half-Heusler MgAuSn (F-43m) by DFT (r2SCAN) → width of the clear window above the lowest plasmon 0.00 eV, width of the hyperbolic range of photon energy 0.00 eV, chroma C* 42, lightness L* 59, redness a* 39, yellowness b* -14
tetragonal In2MgP4 (I-42d) by r2SCAN+rVV10 → shear modulus 29 GPa, Young's modulus 75 GPa
hexagonal ordered Ta1.5Nb1.5Te4 (P-6) by DFT (r2SCAN) → lowest plasma frequency of any direction 0.55 eV, highest plasma frequency of any direction 3.01 eV, plasma frequency along a 0.55 eV, plasma frequency along b 0.55 eV, plasma frequency along c 3.01 eV, root-mean-square Fermi velocity 2.68 10⁵ m/s
monoclinic ordered Cd0.5Zn0.5As2 (Pc) by hybrid DFT (HSE06) → calculated band gap 1.62 eV
rhombohedral ordered Sn0.5Ge0.5Te (R3m), temperature: 600, bands: hse06, carriers: holes, doping: 19 by strained cells' levels (r2SCAN, without spin-orbit coupling) → holes' deformation potential 3.1 eV
Sc3Ni2AuSnSb2 (P3m1), (10-11) surface, no spin by DFT (r2SCAN) (remark: may be polar) → surface energy 1.51 J/m2
rhombohedral Li2N4SrZr2 (R-3m), temperature: 300, bands: hse06, carriers: electrons, doping: 19 by AMSET without the carriers' screening of phonons (r2SCAN's bands fitted to HSE06's, with spin-orbit coupling) → mobility of electrons at 300 K by AMSET 132 cm²/(V s), mobility of electrons at 300 K by AMSET along the second-best axis 168 cm²/(V s), share of polar phonons in the pure crystal's scattering of electrons at 300 K 95 %, rate at which polar phonons scatter electrons in the pure crystal at 300 K 24.9 per ps, mobility with 10¹⁹ electrons per cm³ at 300 K by AMSET 102 cm²/(V s), conductivity with 10¹⁹ electrons per cm³ at 300 K by AMSET 163 S/cm
Mg6Ni3Mn2O12 (C2) by r2SCAN+U → bulk modulus 163 GPa
orthorhombic CsCuGeTe3 (C222_1) by r2SCAN+rVV10 → density 5.27 g/cm³, energy above competing phases 44 meV/atom, cohesive energy 3.17 eV/atom
Ba4Re6O19 (I23) by r2SCAN, Reuss's bound at 300 K → Reuss bulk modulus at 300 K by r2SCAN 131.9 GPa
NaMoO2 (P-1) by DFT (r2SCAN) → formation energy -1.95 eV/atom
rhombohedral Al3B4LaO12 (R32) by hybrid DFT (HSE06) → formation energy -2.94 eV/atom
hexagonal BeSiV (P6_3/mmc) by DFT (r2SCAN) → net magnetic moment 0.41 μB/atom
monoclinic As4LiMgY3 (P2/m) by Boltzmann equation in r2SCAN+rVV10 → share of the lattice thermal conductivity that is tunnelling between modes at 300 K by the Boltzmann equation in r2SCAN 2.59 %, mean width of the phonons, as a share of their frequency, at 300 K by the Boltzmann equation in r2SCAN 0.64 %
tetragonal DyFeSi3 (I4mm), double counting: fixed, bands: r2scan, kelvin: 600, wavelength: 5000 by r2SCAN+DMFT at 600 K with a fixed double counting (remark: 4f levels left out) → paramagnet's gap in DMFT's optics 0.0 eV, reflectance at 5000 nm by DMFT 90 %, absorption coefficient at 5000 nm by DMFT 30.3 per μm, weight of the conductivity under 0.5 eV by DMFT, as a share of the bands' 91 %, solar absorptance of a flat surface by DMFT 44 %, daylight transmittance of a metal's 10 nm film by DMFT 19 %
monoclinic IrMg2O6Tc (Pc) by DFT (r2SCAN) → density 6.89 g/cm³, cohesive energy 5.29 eV/atom, states at Fermi level 0.257 per eV per atom
orthorhombic Al3MgSi6 (Pmma) by DFT (r2SCAN) → volume 19.1 Å³/atom
tetragonal AuBaF (P4/nmm) by DFT (r2SCAN) → net magnetic moment 0.00 μB/atom
TmTh2Pt2AgSn3 (P3m1) by DFT (r2SCAN) → electron mass in the lightest direction 0.42 mₑ, electron mass in the heaviest direction 0.50 mₑ, electrons' distance to the next band at their edge 0.60 eV, electrons' least distance to the next band, among the states near their edge 0.47 eV, distance from the electrons' edge to the other spin's 0.00 eV, hole mass in the lightest direction 0.32 mₑ
trigonal Ir2O6W (P-31m) by r2SCAN+U → density 11.57 g/cm³, energy above competing phases 212 meV/atom, states at Fermi level 0.03 per eV per atom
cubic La2O7Rh2 (Fd-3m) by DFT (r2SCAN) → density 6.91 g/cm³, energy above competing phases 25 meV/atom, cohesive energy 5.73 eV/atom, states at Fermi level 0.25 per eV per atom
trigonal K2O2Y (P-3m1) by DFT (r2SCAN) → calculated band gap 0.00 eV
(01-12)-oriented rhombohedral SSeTi surface (R3m) by r2SCAN+rVV10 (remark: may be polar) → surface energy 0.58 J/m2
cubic CoInLiTa (F-43m) by DFT (r2SCAN) → net magnetic moment 0.00 μB/atom
MgAl2SiAs4 (I-42m) by DFT (r2SCAN) → density 3.64 g/cm³, energy above competing phases 8 meV/atom, cohesive energy 3.65 eV/atom
orthorhombic P3PaSr2 (Immm) by r2SCAN, of the electrons alone, at long wavelengths → birefringence 0.555, refractive index 3.272
rhombohedral ordered PtSn0.25Ge0.75Te (R3) by r2SCAN+rVV10 → bulk modulus 122 GPa
monoclinic Cu2O11Ta4 (C2/c) by DFT (r2SCAN) → net magnetic moment 0.00 μB/atom
triclinic Cl3CsFGaO3S (P1) by r2SCAN+rVV10 → density 2.87 g/cm³, energy above competing phases 35 meV/atom, cohesive energy 3.76 eV/atom
rhombohedral FeO12P3Zr2 (R-3c) by r2SCAN+U (remark: the magnetic order is undecided) → largest atomic moment 2.90 μB, magnetisation 0.14 T, lead of parallel spins over the best other order 0.0 meV per magnetic atom
monoclinic MoO3 (molybdic anhydride) (P2_1) by r2SCAN+U → density 3.98 g/cm³, energy above competing phases 6 meV/atom; vs measured: MoO3 (orthorhombic, Pnma): density 4.692 g/cm³
tetragonal P2Si7Zn (P-4m2) by hybrid DFT (HSE06) → calculated band gap 0.85 eV